First-principles data

A neutral Hf-site vacancy in HfZr5N3 (Cmmm, No. 65) (36-atom host supercell) was studied in DFT-PBEsol, where its density of states within about 0.4 eV of the Fermi level equals 0.581 states/eV per atom.
Na2LaYS4 (P2/m, No. 10) was studied in DFT-PBEsol, where its formation energy equals -1.87 eV per atom.
A (11-20) slab of MgHfAs2 (R-3m, No. 166) (thickness t = 11.4 Å) was studied in r²SCAN+D3(BJ), where its surface energy equals 1.36 J/m².
Within DFT-PBEsol, a neutral In-site vacancy (site 1 of 4) in In4Al3Sb7 (Cm, No. 8) (42-atom supercell, referenced to the pure elements) is found to have a formation energy of 1.94 eV.
F replacing Cl (1-fold site) in Rb2PdHg2Cl8 (C2/m, No. 12) (substituted fraction x = 1/16) was studied in SevenNet-l3i5+D3(BJ) (machine-learned potential), where its substitution energy equals -0.98 eV.
rutile tungsten(IV) oxide (P42/mnm, No. 136) was studied in DFT-PBEsol, where its formation energy equals -1.96 eV per atom. In experiments on WO2 (P21/c), the formation enthalpy is -570 kJ/mol (298 K).
Within DFT (LDA), majindeite (Mg2Mo3O8) (remark: doubtful: it includes the strain energy of another functional's geometry) is found to have a formation energy of -2.42 eV per atom.
Within TASK, a neutral S vacancy (6-fold site) in a sheet of Sb2STe2 (40-atom cell) (remark: doubtful: the cells may differ in a second way, such as a distortion that only some of them made, so their differences needn't come from the stated change) is found to have an electron affinity of 3.94 eV.
A neutral Y-site vacancy (next to 7 Ga and 1 Zn) in Y3ZnGa2 (P-3m1, No. 164) (36-atom supercell, referenced to the pure elements) was studied in DFT-HSE06 (remark: doubtful: it includes the strain energy of another functional's geometry), where its formation energy equals 1.76 eV.
A (100) slab of TiCoGeSi (Pmn21, No. 31) (thickness t = 3.8 Å) was studied in v2-sregTM, where its density of states within about 0.2 eV of the Fermi level equals 1.107 states/eV per atom.
Ti2NbNi3Cu3Al3 (Imm2, No. 44) was studied in r²SCAN+rVV10, where its formation energy equals -0.45 eV per atom.
Within DFT-PBEsol, Li4Al3GaSe8 (I-4m2, No. 119) is found to have a volume of 22.7 Å³ per atom.